Simulation summary

According to RPBE//rev-vdW-DF2, the dissociation of adsorbed CH3NCH into adsorbed CH3NC and H on Rh(111) has a forward activation barrier from the adsorbed reactant of 0.70 eV.
According to r²SCAN on HSE06 geometries, Fe in an interstitial position in zinc-blende Si0.5Ge0.5 (F-43m) (an ordered alloy, charge +1, spin 3/2, about C3v symmetry, nucleus: Si with 4 Ge at 2.40 Å, 4.62 Å from the atom with the most spin, mean of 3 alike) has a N↑ − N↓ in the atom's Voronoi cell of 0.005 electrons.
At the HSE06 on r²SCAN geometries level, an O atom (neighbours Ga at 1.89 Å (which has 3 O), Ga at 1.93 Å (5 O), Ga at 1.94 Å (4 O); 2.62 Å from the defect) at an O vacancy holding one H (charge 0; as H on metal; the missing O was bonded to 3 Ga; nearest metals Ga at 1.8 Å, Ga at 1.9 Å, Ga at 2.2 Å, Ga at 3.3 Å and In at 3.9 Å) in amorphous In-Ga-O with In:Ga = 1:5 (remark: a learned potential made the glass; the structure isn't a minimum in HSE06; this form is never the stable one in HSE06) shows a s-channel spin population in the atom's projector augmented-wave sphere of 0.010 electrons and a p contribution to the atom's net spin in its projector augmented-wave (PAW) sphere of 0.043 electrons.
According to LAK on r²SCAN geometries, the metal atom (of those within 4 Å) whose 1s level changes most at an O vacancy (charge +2) in amorphous Ga-Zn-O with Ga:Zn = 2:1 (remark: such values missed their lab check; a learned potential made the glass; some sites include a lasting rearrangement of the glass) has an arithmetic mean of the unsigned ⁶⁷Zn quadrupole couplings C_Q (eQV_zz/h) at 4 such zinc sites of 30.9 MHz, a minimum absolute nuclear quadrupole coupling constant C_Q of zinc-67 among 4 sites where that atom is zinc of 24.6 MHz, a maximum magnitude of the ⁶⁷Zn quadrupolar coupling constant C_Q over 4 sites where that atom is Zn of 47.7 MHz and a ⁶⁷Zn NQCC (C_Q) magnitude scatter (1σ, N = 4 Zn sites) of 11.3 MHz.
At the r²SCAN level, an O atom (neighbours In at 2.09 Å (which has 5 O), In at 2.20 Å (5 O), In at 2.23 Å (6 O), In at 2.30 Å (6 O); 2.4 Å from the defect) at an O vacancy (charge +1; the missing O was bonded to 2 In and 2 Ga; nearest metals Ga at 1.9 Å, In at 2.1 Å, Ga at 2.5 Å, In at 2.6 Å and Ga at 3.4 Å) in amorphous InGaZnO4 of low density (5.53 g/cm³) (remark: not checked against measurements; a learned potential made the glass; this form is never the stable one in HSE06) shows a ¹⁷O isotropic hyperfine coupling constant of -60.3 MHz, a principal value of A(¹⁷O) with the smallest magnitude of -52.0 MHz, an oxygen-17 principal hyperfine parameter A of intermediate magnitude of -52.3 MHz and a ¹⁷O hyperfine tensor eigenvalue of greatest magnitude of -76.5 MHz.
At the RPBE//rev-vdW-DF2 level, H adatom on Mo(110) precovered with 2.9 (CH3)3CN per nm² (1.75 nm² cell) (remark: the same calculation in rev-vdW-DF2 missed its lab check on clean surfaces) shows a formation energy referenced to gas-phase H2 of -0.60 eV.
At the transition-state theory on r²SCAN+rVV10 level, a lone Co ad-atom directly on TiC(100), with no layer in between (remark: this method missed its lab check on barriers; only a scale, as the barrier is under 3 kT) shows a surface-diffusion hop rate per path, lowest-barrier direction, 250 °C of 3.3e+11 s⁻¹ and a surface-diffusion hop rate per path, lowest-barrier direction, 400 °C of 6e+11 s⁻¹.
According to PBE0-D3(BJ)//ωB97X-D3(BJ), gaseous WCpH2⁻ (triplet, anion of: (cyclopentadienyl)dihydridotungsten) has a ΔE_el(triplet → quintet) of 0.13 eV.
At the transition-state theory on rev-vdW-DF2//r²SCAN+rVV10 (no better than guessing on published processes) level, the initial uptake of bis(ethylcyclopentadienyl)ruthenium after the inhibitor 3-hexyne (100 Pa; a layer with a one-molecule gap in each cell wherever it stays) on bare W(110) versus methylated amorphous SiO2 (a model of SiOCH), with 2.8 Si-CH3 and 1.4 OH per nm² (precursor at 10 Pa) (remark: this method missed its lab check on sticking probabilities; first steps on ideal surfaces, not a film's selectivity; one patch of a glass that a learned potential made; the limits are for a further step that takes 1 s or no time; the slab may have a lower form; this approach missed its lab check on selectivity; uptake on SiOCH may be too high; uptake on W(110) may be too low) shows a lower estimate of log10 of the relative uptake rate, W(110) vs. SiOCH, at T = 150 °C of 12.3 and an upper bound for the uptake rate on W(110) relative to that on SiOCH, as log10, at 150 °C of 15.3.
At the RPBE on rescaled r²SCAN geometries level, NiAl (Pm-3m) (remark: not checked against measurements) shows an area-normalized bulk ballistic conductance G_bal/A along [011] at 300 K of 0.997 ×10¹⁵ S/m².
According to ωB97X-D3(BJ), gaseous BF(NH2)⁻ (singlet, anion of: amidofluoroboron) has a Hirshfeld atomic charge of B of -0.48 e, a Hirshfeld atomic charge of F of -0.28 e and a net charge on the amido ligand from Hirshfeld population analysis of -0.25 e.
According to r²SCAN+rVV10 with PBEsol's Born charges and ε∞, NdLuO3 perovskite (stress-free, space group Pnma, pseudocubic axes a ≤ b ≤ c, single domain at 0 K and fixed strain) (remark: not checked against measurements) has a c-axis relative permittivity between −1 and +1 MV/cm of 27.8, an induced polarization along c at 1 MV/cm of 2.37 μC/cm2 and a stored energy density U under an electric field of 1 MV/cm along c of 1.19 J/cm³.
At the transition-state theory on rev-vdW-DF2//r²SCAN+rVV10 level, the reaction O-H* + Mo(NtBu)2(NMe2)2 → O-Mo(NtBu)(NHtBu)(NMe2)2* (Mo(NtBu)2(NMe2)2 = bis(tert-butylimido)bis(dimethylamido)molybdenum) on hydroxylated monoclinic ZrO2(-111), with 4.5 bridging OH per nm² (1.33 nm² cell, gas at 10 Pa) (remark: this method missed its lab check on sticking probabilities; includes a rearrangement of the surface) shows a log10[k(250 °C)/s⁻¹] for the adsorbed precursor state reacting of 9.9.
According to transition-state theory on optB88-vdW//r²SCAN+rVV10, the reaction O-H* + MoCl5 → O-MoCl4* + HCl at a full inhibitor layer of (dimethylamino)trimethylsilane (bound by SiMe3(NMe2) + H* → SiC3H9* + C2H7N; 2.5 per nm²), less one molecule per cell, on amorphous Si2N2O (1.7 NH2/nm², 3.4 OH/nm², 3.4 NH/nm²) (1.18 nm² cell, gas at 10 Pa) (remark: not checked against measurements; an unconfirmed saddle; its edge-sharing tetrahedra may be unusually reactive; one patch of a glass that a learned potential made; the slab has a lower form; with estimated vibrations) has a log10 of the site-normalized net reaction rate in s⁻¹ at 250 °C, with competing channels neglected of -1.0, a log10 of the site-normalized net reaction rate in s⁻¹ at 400 °C, with competing channels neglected of -1.5 and a log10 of the site-normalized net reaction rate in s⁻¹ at 550 °C, with competing channels neglected of -1.9.
At the r²SCAN+rVV10 level, one HF molecule in non-crystalline SiOCN with 11 atom % H (represented by Si40O40N18C10H14) (at one cell's bottleneck, centred 2.74 Å from the nearest atom of the undisturbed glass, closest contact H to O 2.33 Å, at the transition state) (remark: the glass is a bond-switching model; for the intact gas, which may also react with the glass) shows a highest harmonic vibrational wavenumber of the guest in the rigid glass of 3980 cm⁻¹, a 2nd highest harmonic frequency of the guest (host atoms fixed) of 440 cm⁻¹, a harmonic vibrational frequency of the guest's 3rd highest mode with the glass atoms frozen of 140 cm⁻¹, a rigid-host harmonic frequency ω of guest mode 4 (in descending order of frequency) of 110 cm⁻¹ and a rigid-host harmonic frequency ω of guest mode 5 (in descending order of frequency) of 60 cm⁻¹.
According to rev-vdW-DF2, the reaction Al(EtCp)Cl2* → AlCl2* + (EtCp)* on Al-terminated RuAl(100) has an Al-C bond length in the transition state (breaking bond) of 2.85 Å, a magnitude of the imaginary vibrational wavenumber at the saddle point, slab kept rigid of 68 cm⁻¹, a net Bader charge on the adsorbate in the activated complex of -0.77 e and a ZPE correction to the forward barrier of 0.03 eV.